Simulation summary

formula  system  theory  remark  C-H distance in the transition state (breaking bond) [Å]  magnitude of the transition state's imaginary frequency (rigid slab) [cm-1]  net Bader charge on the adsorbate in the transition state [e]  zero-point correction to the forward barrier [eV]
reaction Ru(CH2CHCHCH2)(PhEt)* → Ru(cyclo[C(CH2CH2)CHCHCHCHCH])(CH2CHCHCH2)* + H* on Ru(10-15) precovered with 5.9 O per nm²  1.69 nm² cell, PhEt: ethylbenzene  rev-vdW-DF2  the layer rearranges into a higher form than its reference, and a lower one may exist; the search may have missed a lower arrangement of the layer  1.57  905  -0.12  -0.08
H elimination from Mo(N(CH3)2)4* to Mo(CH3NCH2)(N(CH3)2)3* + H* on the CH3-covered (5.7 per nm²) (110) face of molybdenum  1.75 nm² of surface per periodic cell  rev-vdW-DF2  -  1.51  982  -0.95  -0.12